Within HSE, Ba₂Cd [I4/mmm] (remark: doubtful: it includes the strain energy of another functional's geometry) is found to have a formation energy of -0.24 eV/atom.

A (100)-oriented film of InP (~14 Å thick) was studied in LDA, where its ionization potential (IP) equals 5.46 eV.

a (001)-oriented orthorhombic BiFeO₃ surface (film 8.1 angstroms in thickness) was studied in r²SCAN (remark: not the ground state; doubtful), where its E_surf equals 0.69 J/m².

The (100) surface of AgCuAl2Te4 [I-42m] (15.2 Å film) was studied in N12 (remark: doubtful: it includes the strain energy of another functional's geometry), where its E_surf equals 0.65 J/m².

A Mn-for-Co substitution (site 3 of 5) in Co₅Ni₄Ru [Pm] (20% Mn doping) was studied in GGA-PBEsol, where its density of states within about 0.4 eV of the Fermi energy equals 1.274 states/eV per atom, its near-EF spin polarization equals -2.61 %, its total spin magnetic moment of the cell equals 10.7 μ_B and its largest local spin magnetic moment μ_spin equals 2.331 μ_B.

A neutral vacancy on the Pb sublattice in AuI₇Pb₂ [P-1] (periodic cell with 30 atoms) was studied in HSE (remark: doubtful), where its theoretical maximum bandgap in the neighbourhood of the Fermi energy equals 1.435 eV.

Ir₃Sc₄ [R-3m] was studied in GGA-PBEsol, where its density of states within about 0.2 eV of the Fermi energy equals 0.582 states/eV per atom, its Voigt–Reuss–Hill shear modulus equals 54.56 GPa, its polycrystalline Young's modulus (Hill) equals 144.8 GPa, its stiffness matrix element C11 equals 213.7 GPa, its stiffness matrix element C12 equals 104.0 GPa and its stiffness matrix element C13 equals 106.9 GPa.

Within GGA-PBEsol, a (110)-oriented film of CaCoH₆Li (thickness of about 9 Å, with substitution of the outermost H by Br) is found to have a net magnetic moment μ of 0.04 μB/atom.

Within GGA-PBEsol, a sheet of Hf2TaSe6 is found to have a workfunction of 4.91 eV.

The (110) surface of MgPt2Al [P4/mmm] (10.2 Å film) was studied in HSE12s+SOC, where its density of states within about 0.2 eV of the Fermi energy equals 0.321 states/eV per atom.

Within HSE, the (101) surface of Sc3SnO [P4/mbm] (12.7 Å film) is found to have a theoretical E_gap of 0.00 eV.

Within GGA-PBEsol, tetragonal FeSi₂ is found to have a density of states within about 0.4 eV of the Fermi energy of 0.404 states/eV per atom.

Within GGA-PBEsol, a neutral native Te interstitial in BiGeSbTe₄ [P2] (vs. pure elements, 28 atoms/cell) is found to have an E_f of 0.60 eV.

Within HSE, a (110)-oriented C₂CuNa surface [P4/mmm] (film 13.1 angstroms in thickness) is found to have a theoretical Eg^dir of 2.425 eV.

a (11-20)-oriented hexagonal Si₂V surface (film 5.3 angstroms in thickness) was studied in r²SCAN, where its theoretical E_gap equals 0.00 eV. As measured, bulk Si2V (P6222) has a band gap of 0 eV (a metal, no gap).

Within r²SCAN, Ag2HgGeSe4 [I-42m] is found to have a unit-cell parameter a of 5.924 Å, a unit-cell edge length c of 12.13 Å, a D_calc of 6.280 g/cc, a mean NN distance of 2.490 Å and a shortest interatomic distance of 2.389 Å.

Within optB88-vdW, a Ga-for-S substitution (site 2 of 3) in S₃Zr [P2₁/m] (1 in every 36 substituted) (remark: doubtful: it includes the strain energy of another functional's geometry) is found to have a substitution energy E_sub of 1.27 eV.

Within r²SCAN, Ba₂CuZn [R3m] is found to have a density of states within about 0.2 eV of the Fermi energy of 0.863 states/eV per atom and a ⟨vF⟩ of 3.757 10⁵ m/s.

I₂Nb₅Se₂₄Ta [Cccm] was studied in PET-OMat-S (machine-learned potential), where its Voigt–Reuss–Hill shear modulus equals 7.07 GPa, its polycrystalline Young's modulus (Hill) equals 18.10 GPa, its frequency of the highest optical mode at Γ in the computed cell equals 311.2 cm-1, its ν (Hill average) equals 0.279, its polycrystalline longitudinal sound velocity equals 2.166 km/s and its speed of sound (shear waves, polycrystal) equals 1.199 km/s.

L12 Co₃V was studied in LDA, where its density of states within about 0.4 eV of the Fermi energy equals 1.030 states/eV per atom.

A neutral Ag-on-Pd antisite in AgPdZr [P6₃/mmc] (vs. pure elements, 36 atoms/cell) was studied in mBEEF (remark: doubtful: it includes the strain energy of another functional's geometry), where its E_f equals 1.38 eV.

CoGaSe₈V₃ [R3m] was studied in GGA-PBEsol (remark: doubtful: the average over energy may be far from the value at the Fermi level itself, and can even change the other way), where its density of states within about 0.4 eV of the Fermi energy equals 0.561 states/eV per atom and its near-EF spin polarization equals -18.46 %.

P substituting for S (next to 3 Re) in Re3SnS4Te4 [R3m] (1 in 16) was studied in vdW-DF2 (remark: doubtful: it includes the strain energy of another functional's geometry), where its substitution energy E_sub equals 0.67 eV.

CoPt₄ [I4/m] was studied in r²SCAN (remark: doubtful: it includes the strain energy of another functional's geometry), where its formation energy equals -0.07 eV/atom.